Within strained cells' stresses (r²SCAN), tetragonal Ag2GeMgS4 [I-42m] (temperature: 900, bands: hse06, carriers: holes, doping: 19) is found to have a longitudinal elastic modulus (AMSET input) of 84 GPa.
Within strained cells' stresses (r²SCAN), tetragonal Ag2CdGeTe4 [I-4] (temperature: 900, bands: hse06, carriers: holes, doping: 19) is found to have a longitudinal elastic modulus (AMSET input) of 62 GPa.
trigonal AuTe2Y [P3m1] (temperature: 900, bands: hse06, carriers: holes, doping: 19) was studied in strained cells' stresses (r²SCAN), where its longitudinal elastic modulus (AMSET input) equals 77 GPa.
Within strained cells' stresses (r²SCAN), orthorhombic CuGaSSe [I2_12_12_1] is found to have a longitudinal elastic modulus (AMSET input) of 124 GPa.
Within strained cells' stresses (r²SCAN+rVV10), orthorhombic CuSbSeTe [Pnma] (temperature: 600, bands: hse06, carriers: electrons, doping: 19) is found to have a longitudinal elastic modulus (AMSET input) of 72 GPa.
Within strained cells' stresses (r²SCAN+rVV10), rhombohedral Ge4SnTe5 [R3m] (temperature: 600, bands: hse06, carriers: holes, doping: 19) is found to have a longitudinal elastic modulus (AMSET input) of 72 GPa.
tetragonal InNaSb2 [P-42_1m] (temperature: 600, bands: hse06, carriers: holes, doping: 19) was studied in strained cells' stresses (r²SCAN+rVV10), where its longitudinal elastic modulus (AMSET input) equals 41 GPa.
Within strained cells' stresses (r²SCAN+rVV10), cubic C3Lu4 [I-43d] (temperature: 600, bands: hse06, carriers: electrons, doping: 19) is found to have a longitudinal elastic modulus (AMSET input) of 170 GPa.
monoclinic As3SbSi2Zn2 [C2] was studied in strained cells' stresses (r²SCAN), where its longitudinal elastic modulus (AMSET input) equals 130 GPa.
Within strained cells' stresses (r²SCAN), orthorhombic CsGaP2 [P2_12_12_1] is found to have a longitudinal elastic modulus (AMSET input) of 62 GPa.
cubic RuTeZr [F-43m] (temperature: 900, carriers: holes, doping: 19) was studied in r2SCAN meta-GGA, where its longitudinal elastic modulus (AMSET input) equals 240 GPa.
rhombohedral Bi3LuSr3 [R3c] was studied in strained cells' stresses (r²SCAN+rVV10), where its longitudinal elastic modulus (AMSET input) equals 70 GPa.
Within strained cells' stresses (r²SCAN+rVV10), spinel CdIn2Se4 [Fd-3m] (temperature: 600, bands: hse06, carriers: holes, doping: 19) is found to have a longitudinal elastic modulus (AMSET input) of 88 GPa.
Within strained cells' stresses (r²SCAN), tetragonal Ag2SiTe4Zn [I-42m] (temperature: 600, bands: hse06, carriers: electrons, doping: 19) is found to have a longitudinal elastic modulus (AMSET input) of 69 GPa.
PbBiTe4 [P-3m1] (temperature: 600, bands: hse06, carriers: holes, doping: 19) was studied in strained cells' stresses (r²SCAN), where its longitudinal elastic modulus (AMSET input) equals 45 GPa.
rhombohedral Cu3SeTaTe3 [R3m] (temperature: 600, bands: hse06, carriers: holes, doping: 19) was studied in strained cells' stresses (r²SCAN+rVV10), where its longitudinal elastic modulus (AMSET input) equals 71 GPa.
Within strained cells' stresses (r²SCAN), zinc-blende GaAs [F-43m] (temperature: 300, bands: hse06, carriers: electrons, doping: 18) is found to have a longitudinal elastic modulus (AMSET input) of 136 GPa.
K2SnSbCl [P3m1] (temperature: 300, bands: hse06, carriers: electrons, doping: 19) was studied in strained cells' stresses (r²SCAN+rVV10), where its longitudinal elastic modulus (AMSET input) equals 44 GPa.
Within strained cells' stresses (r²SCAN), cubic perovskite strontium germanate (temperature: 300, bands: hse06, carriers: electrons, doping: 19) is found to have a longitudinal elastic modulus (AMSET input) of 375 GPa.
Within strained cells' stresses (r²SCAN+rVV10), monoclinic CdCu2P8 [P2_1/c] (temperature: 300, carriers: holes, doping: 19) is found to have a longitudinal elastic modulus (AMSET input) of 138 GPa.
cubic Hg3Sb4Sr3 [I-43d] (temperature: 300, bands: hse06, carriers: electrons, doping: 19) was studied in strained cells' stresses (r²SCAN), where its longitudinal elastic modulus (AMSET input) equals 73 GPa.
rhombohedral PbS2Tl2 [R-3m] (temperature: 900, bands: hse06, carriers: holes, doping: 19) was studied in strained cells' stresses (r²SCAN+rVV10), where its longitudinal elastic modulus (AMSET input) equals 52 GPa.
TlRh5S8 [C2/m] (temperature: 600, bands: hse06, carriers: holes, doping: 19) was studied in strained cells' stresses (r²SCAN), where its longitudinal elastic modulus (AMSET input) equals 124 GPa.
Within strained cells' stresses (r²SCAN), rhombohedral BiLiSe2 [R-3m] (temperature: 300, bands: hse06, carriers: holes, doping: 19) is found to have a longitudinal elastic modulus (AMSET input) of 72 GPa.